DFT results

Task: estimate the DFT-r2SCAN result for cubic Zn4P6N12S [I-43m, #217] (uniaxial ε_[111] = -4.5%, ε_⊥ = 0).
Answer: mean distance to the closest neighbouring atom 1.703 Å, shortest P–neighbor distance in the first coordination shell 1.606 Å and longest center-to-vertex distance in the P coordination polyhedron 1.620 Å

Q: What does DFT-r2SCAN give for Ga7AlAs2Sb6 [R3m] (on the lattice of Ga7AlP2Sb6)?
A: The mean distance to the closest neighbouring atom is 2.563 Å and the average of the 4 shortest interatomic distances from the As site is 2.520 Å.

Q: What does DFT-r2SCAN give for tetragonal CrCoPt6 [P4mm, #99] ((001) biaxial strain, ε_∥ = +2%, ε_⊥ = 0)?
A: The mean distance to the closest neighbouring atom is 2.765 Å, the shortest Cr–neighbor distance in the first coordination shell is 2.784 Å and the longest center-to-vertex distance in the Cr coordination polyhedron is 2.803 Å.

Q: What does DFT-HSE06 give for trigonal InAl2P2As [P3m1, #156] (lattice fixed to that of GaAl2P2As)?
A: The mean distance to the closest neighbouring atom is 2.370 Å and the average of the 4 shortest interatomic distances from the In site is 2.492 Å.

Task: estimate the DFT-r2SCAN result for trigonal AcFeO6Br [P312, #149] (lattice fixed to that of AcFeO6I).
Answer: mean distance to the closest neighbouring atom 2.005 Å and average of the 6 shortest interatomic distances from the Br site 2.025 Å

Task: estimate the DFT-r2SCAN result for tetragonal CoNi2Ga [P4/mmm, #123] ((001) biaxial strain, ε_∥ = -3%, ε_⊥ = 0).
Answer: mean distance to the closest neighbouring atom 2.468 Å, shortest Co–neighbor distance in the first coordination shell 2.468 Å and longest center-to-vertex distance in the Co coordination polyhedron 2.475 Å

Q: What does DFT-HSE06 give for trigonal Zr3Pt2NiGe3 [P3m1, #156] ((11-20) biaxial strain, ε_∥ = +1%, ε_⊥ = 0)?
A: The mean distance to the closest neighbouring atom is 2.600 Å, the shortest Pt–neighbor distance in the first coordination shell is 2.642 Å and the longest center-to-vertex distance in the Pt coordination polyhedron is 2.710 Å.

Task: estimate the r²SCAN+rVV10 result for monoclinic TiTaSnS6 [Cm, #8] (lattice fixed to that of HfTaSnS6).
Answer: mean distance to the closest neighbouring atom 2.464 Å and average of the 6 shortest interatomic distances from the Ti site 2.469 Å

Q: What does DFT-r2SCAN give for cubic Ta2MoOs [Fm-3m, #225] (lattice fixed to that of Ta2MoFe)?
A: The mean distance to the closest neighbouring atom is 2.713 Å and the average of the 8 shortest interatomic distances from the Os site is 2.713 Å.

Task: estimate the DFT-HSE06 result for paratellurite (tellurium dioxide) (uniaxial ε_[001] = +2%, ε_⊥ = 0).
Answer: mean distance to the closest neighbouring atom 1.868 Å, shortest O–neighbor distance in the first coordination shell 1.868 Å and longest center-to-vertex distance in the O coordination polyhedron 2.111 Å

Q: What does r²SCAN+D3(BJ) give for GeBiSe [C2/m] (on the lattice of GeSbSe)?
A: The mean distance to the closest neighbouring atom is 2.506 Å and the average of the 3 shortest interatomic distances from the Bi site is 2.823 Å.

Task: estimate the DFT-r2SCAN result for monoclinic ScTaCoSi2 [C2/m, #12] ((010) biaxial strain, ε_∥ = +2%, ε_⊥ = 0).
Answer: mean distance to the closest neighbouring atom 2.431 Å, shortest Sc–neighbor distance in the first coordination shell 2.663 Å and longest center-to-vertex distance in the Sc coordination polyhedron 3.459 Å

Q: What does DFT-r2SCAN give for trigonal Pb5Si10C [P3m1, #156] (lattice fixed to that of Sn5Si10C)?
A: The mean distance to the closest neighbouring atom is 2.373 Å and the average of the 4 shortest interatomic distances from the Pb site is 2.635 Å.

Q: What does DFT-PBEsol give for hexagonal BaAu2Si [P6_3/mmc, #194] (lattice fixed to that of BaNi2Si)?
A: The mean distance to the closest neighbouring atom is 2.596 Å and the average of the 6 shortest interatomic distances from the Au site is 2.615 Å.

Q: What does DFT-HSE06 give for Ag3PS4 [I-42m] (-3% biaxial strain in the (001) plane, other dimensions held)?
A: The mean distance to the closest neighbouring atom is 2.213 Å, the shortest P–neighbor distance in the first coordination shell is 2.033 Å and the longest center-to-vertex distance in the P coordination polyhedron is 2.033 Å.

Task: estimate the DFT-r2SCAN result for hexagonal YIr2In [P6_3/mmc, #194] (uniaxial ε_[1-100] = +4.5%, ε_⊥ = 0).
Answer: mean distance to the closest neighbouring atom 2.697 Å, shortest Ir–neighbor distance in the first coordination shell 2.507 Å and longest center-to-vertex distance in the Ir coordination polyhedron 3.409 Å

Task: estimate the DFT-r2SCAN result for trigonal Mg6Ni2Ag [P-3m1, #164] (lattice fixed to that of Mg6Ir2Ag).
Answer: mean distance to the closest neighbouring atom 2.679 Å and average of the 14 shortest interatomic distances from the Ni site 2.982 Å

Q: What does DFT-PBEsol give for orthorhombic Mn2C [Pnnm, #58] (uniaxial ε_[010] = +1.6%, ε_⊥ = 0)?
A: The mean distance to the closest neighbouring atom is 1.918 Å, the shortest C–neighbor distance in the first coordination shell is 1.918 Å and the longest center-to-vertex distance in the C coordination polyhedron is 1.946 Å.

Q: What does DFT-r2SCAN give for monoclinic In3Te2S2 [C2/m, #12] (lattice fixed to that of Sc3Te2S2)?
A: The mean distance to the closest neighbouring atom is 2.710 Å and the average of the 6 shortest interatomic distances from the In site is 2.779 Å.

Q: What does DFT-PBEsol give for enstatite (magnesium metasilicate) (shear strain of +4.5% between the [010] and [001] directions)?
A: The mean distance to the closest neighbouring atom is 1.697 Å, the shortest Si–neighbor distance in the first coordination shell is 1.593 Å and the longest center-to-vertex distance in the Si coordination polyhedron is 1.692 Å.

Task: estimate the r²SCAN+rVV10 result for trigonal VMo2TaSe8 [P3m1, #156] (uniaxial ε_[11-20] = +1.5%, ε_⊥ = 0).
Answer: mean distance to the closest neighbouring atom 2.540 Å, shortest Mo–neighbor distance in the first coordination shell 2.539 Å and longest center-to-vertex distance in the Mo coordination polyhedron 2.551 Å

Task: estimate the DFT-r2SCAN result for orthorhombic Sc2Ir2Zn [Immm, #71] (lattice fixed to that of Sc2Co2Zn).
Answer: mean distance to the closest neighbouring atom 2.502 Å and average distance from the Ir site to its first coordination shell 2.416 Å

Q: What does DFT-HSE06 give for delafossite copper gallium oxide (shear strain of +2.25% between the [1-100] and [0001] directions)?
A: The mean distance to the closest neighbouring atom is 1.893 Å, the shortest Cu–neighbor distance in the first coordination shell is 1.859 Å and the longest center-to-vertex distance in the Cu coordination polyhedron is 1.859 Å.

Task: estimate the DFT-PBEsol result for orthorhombic Lu3SiN [Cmcm, #63] (lattice fixed to that of Y3SiN).
Answer: mean distance to the closest neighbouring atom 2.508 Å and average of the 2 shortest interatomic distances from the Lu site 2.406 Å